Computed values

GdLiK2H6(111) slab [Fm-3m, cubic] / r2SCAN+rVV10 (remark: perhaps lowered by a distortion) / surface energy 0.4 J/m²
BiZrSc(001) slab [I4/mmm, tetragonal] / r2SCAN+rVV10 / surface energy 0.9 J/m²
CdLi2Te2 [R3m, rhombohedral] / r2SCAN+rVV10 / bulk modulus 27 GPa
GeSi4C5 [P21] / r2SCAN meta-GGA / density 3.83 g/cm³ / energy above competing phases 82 meV/atom / cohesive energy 6.22 eV/atom
Ag16Cd7PdGe8S32 [P1] / r2SCANh / volume 23 Å³ per atom
NaTh2S3 [P-3m1], (0001) surface, another cut / r2SCAN meta-GGA / surface energy 0.7 J/m²
Ca4Ga6O12(O2) [R3m] / r2SCAN meta-GGA / hole self-trapping energy 1.59 eV / depth of the self-trapped hole's level 3.12 eV / depth of the level of a hole self-trapped on O 3.12 eV
ZrZnGa22As24 [I-4m2], (116) surface / r2SCAN meta-GGA (remark: on the ZrZnGa10As12 side of (116), next to As and Zr) / barrier to splitting adsorbed H2 in r2SCAN 0.24 eV / transition-state energy for splitting H2 in r2SCAN -0.11 eV